Simulation summary

Q: What does r²SCAN with semicore states give for an In atom (bonded to 5 O at 2.01 to 2.23 Å) in a-In-Ga-O (cation ratio In:Ga = 1:5) (melt-quench model no. 5, without defects) (remark: such values missed their lab check, which had only other elements; a learned potential made the glass)?
A: The quadrupole coupling C_Q of ¹¹⁵In is -281 MHz.

Q: What does LAK on r²SCAN geometries give for an In atom (bonded to 6 O at 2.05 to 2.33 Å) in a-In-Zn-O (cation ratio In:Zn = 5:1) (melt-quench model no. 7, without defects) (remark: such values missed their lab check, which had only other elements; a learned potential made the glass; the sign means little, as η is near 1)?
A: The quadrupole coupling C_Q of ¹¹⁵In is 163 MHz.

Task: estimate the HSE06 on r²SCAN geometries result for an In atom (neighbours O at 2.07, 2.14, 2.14, 2.20, 2.23 and 2.62 Å; nearest metal Zn at 2.86 Å; 2.53 Å from the defect) at interstitial H (charge +1; as a hydroxyl; nearest metals Zn at 2.4 Å, In at 2.5 Å, Zn at 2.7 Å, In at 2.7 Å and Ga at 3.0 Å) in non-crystalline In–Ga–Zn oxide with [In]:[Ga]:[Zn] = 2:1:3 (remark: such values missed their lab check, which had only other elements; a learned potential made the glass; includes a lasting rearrangement of the glass).
Answer: quadrupole coupling C_Q of ¹¹⁵In -203 MHz and field-gradient asymmetry η 0.44

Task: estimate the LAK on r²SCAN geometries result for an In atom (bonded to 5 O; 2.68 Å from the defect) at interstitial H (charge -1; as a hydroxyl; nearest metals Zn at 2.4 Å, Ga at 2.6 Å, In at 2.7 Å, In at 2.8 Å and Ga at 3.0 Å) in non-crystalline In–Ga–Zn oxide with [In]:[Ga]:[Zn] = 2:3:1 (remark: such values missed their lab check, which had only other elements; a learned potential made the glass; it may ionize in a larger cell; metals trap two of the electrons, and in HSE06 such forms are almost never as stable as charge +1).
Answer: quadrupole coupling C_Q of ¹¹⁵In -185 MHz

Q: What does HSE06 on r²SCAN geometries give for an In atom (bonded to 5 O; to 6 O without the defect; 2.41 Å from the defect) at an O vacancy holding one H (charge +1; as H on metal; the missing O was bonded to 3 In and 1 Zn; nearest metals In at 2.0 Å, Zn at 2.0 Å, In at 2.3 Å, In at 2.4 Å and Ga at 3.2 Å) in non-crystalline In–Ga–Zn oxide with [In]:[Ga]:[Zn] = 2:1:1 (remark: such values missed their lab check, which had only other elements; a learned potential made the glass)?
A: The quadrupole coupling C_Q of ¹¹⁵In is -104 MHz.

Q: What does r²SCAN with semicore states give for an In atom (bonded to 5 O at 2.05 to 2.26 Å) in In2O3 (amorphous) (melt-quench model no. 5, without defects) (remark: such values missed their lab check, which had only other elements; a learned potential made the glass)?
A: The quadrupole coupling C_Q of ¹¹⁵In is 235 MHz.

Task: estimate the HSE06 on r²SCAN geometries result for an In atom (bonded to 5 O; to 6 O without the defect; 2.47 Å from the defect) at an O vacancy (charge +2; the missing O was bonded to 1 In and 3 Zn; nearest metals Zn at 1.8 Å, In at 2.5 Å, Zn at 2.5 Å, Zn at 2.6 Å and In at 3.3 Å) in a-In-Zn-O (cation ratio In:Zn = 1:2) (remark: such values missed their lab check, which had only other elements; a learned potential made the glass; includes a lasting rearrangement of the glass).
Answer: quadrupole coupling C_Q of ¹¹⁵In 85 MHz

Q: What does r2SCAN give for an In atom (bonded to 5 O; to 6 O without the defect; 2.65 Å from the defect) at interstitial H (charge +1; as a hydroxyl; nearest metals Ga at 2.3 Å, In at 2.7 Å, In at 2.7 Å, In at 2.9 Å and In at 2.9 Å) in non-crystalline In–Ga–Zn oxide with [In]:[Ga]:[Zn] = 3:1:2 (remark: such values missed their lab check, which had only other elements; a learned potential made the glass; includes a lasting rearrangement of the glass)?
A: The quadrupole coupling C_Q of ¹¹⁵In is 290 MHz and the field-gradient asymmetry η is 0.39.

Q: What does r2SCAN give for an In atom (bonded to 5 O; 2.57 Å from the defect) at interstitial H (charge +1; as a hydroxyl; nearest metals In at 2.5 Å, In at 2.6 Å, Zn at 2.7 Å, In at 2.8 Å and Zn at 2.9 Å) in a-In-Zn-O (cation ratio In:Zn = 2:1) (remark: such values missed their lab check, which had only other elements; a learned potential made the glass)?
A: The quadrupole coupling C_Q of ¹¹⁵In is 163 MHz and the field-gradient asymmetry η is 0.73.

Task: estimate the LAK on r²SCAN geometries result for an In atom (bonded to 6 O; 3.61 Å from the defect) at an O vacancy holding one H (charge +1; as H on metal; the missing O was bonded to 2 In and 2 Zn; nearest metals Zn at 1.9 Å, In at 2.1 Å, Zn at 2.6 Å, In at 3.0 Å and In at 3.6 Å) in amorphous In-Zn oxide (In:Zn = 1:1) (remark: such values missed their lab check, which had only other elements; a learned potential made the glass).
Answer: quadrupole coupling C_Q of ¹¹⁵In 136 MHz

Task: estimate the r2SCAN result for an In atom (bonded to 6 O; 3.53 Å from the defect) at an O vacancy with one H 2.6 Å away (charge -1; as H on metal; the missing O was bonded to 2 In and 1 Ga; the metals nearest to the vacant site are In at 1.4 Å, In at 1.9 Å, Ga at 2.2 Å, In at 3.4 Å and In at 3.4 Å) in a-In-Ga-O (cation ratio In:Ga = 2:1) (remark: such values missed their lab check, which had only other elements; a learned potential made the glass; metals trap two of the electrons, and in HSE06 such forms are almost never as stable as charge +1).
Answer: quadrupole coupling C_Q of ¹¹⁵In -89 MHz and field-gradient asymmetry η 0.18

Q: What does LAK on r²SCAN geometries give for an In atom (bonded to 6 O at 2.12 to 2.49 Å) (the lower in coupling of 2 such) in amorphous In-Ga-Zn oxide (In:Ga:Zn = 3:2:1) (defect-free, quenched sample 3) (remark: such values missed their lab check, which had only other elements; a learned potential made the glass)?
A: The quadrupole coupling C_Q of ¹¹⁵In is -247 MHz.

Task: estimate the r2SCAN result for an In atom (bonded to 5 O and 1 H; to 6 O without the defect; 1.80 Å from the defect) at an O vacancy holding two H (charge 0; as two H on metals; the missing O was bonded to 2 In, 1 Ga and 1 Zn; nearest metals Zn at 2.1 Å, In at 2.2 Å, Ga at 2.3 Å, In at 2.4 Å and In at 3.3 Å) in non-crystalline In–Ga–Zn oxide with [In]:[Ga]:[Zn] = 1:2:1 (remark: such values missed their lab check, which had only other elements; a learned potential made the glass).
Answer: quadrupole coupling C_Q of ¹¹⁵In 62 MHz and field-gradient asymmetry η 0.55

Task: estimate the r2SCAN result for an In atom (bonded to 5 O; 3.52 Å from the defect) at an O vacancy with one H 3.4 Å away (charge -1; as H on metal; the missing O was bonded to 4 Zn; the metals nearest to the vacant site are In at 1.8 Å, Zn at 1.9 Å, Zn at 1.9 Å, Zn at 2.7 Å and Zn at 3.1 Å) in amorphous In-Zn oxide (In:Zn = 1:3) (remark: such values missed their lab check, which had only other elements; a learned potential made the glass; it may ionize in a larger cell; metals trap two of the electrons, and in HSE06 such forms are almost never as stable as charge +1; the sign means little, as η is near 1).
Answer: quadrupole coupling C_Q of ¹¹⁵In 263 MHz and field-gradient asymmetry η 0.94

Task: estimate the r2SCAN result for an In atom (bonded to 5 O; to 6 O without the defect; 2.58 Å from the defect) at interstitial H (charge +1; as a hydroxyl; nearest metals Ga at 2.4 Å, In at 2.6 Å, In at 2.8 Å, In at 2.9 Å and Zn at 3.2 Å) in non-crystalline In–Ga–Zn oxide with [In]:[Ga]:[Zn] = 10:1:1 (remark: such values missed their lab check, which had only other elements; a learned potential made the glass; includes a lasting rearrangement of the glass).
Answer: quadrupole coupling C_Q of ¹¹⁵In 300 MHz and field-gradient asymmetry η 0.03

Q: What does r²SCAN with semicore states give for an In atom (bonded to 5 O at 2.03 to 2.35 Å) (the higher in coupling of 2 such) in non-crystalline In–Ga–Zn oxide with [In]:[Ga]:[Zn] = 3:1:1 (melt-quench model no. 7, without defects) (remark: such values missed their lab check, which had only other elements; a learned potential made the glass)?
A: The quadrupole coupling C_Q of ¹¹⁵In is 288 MHz.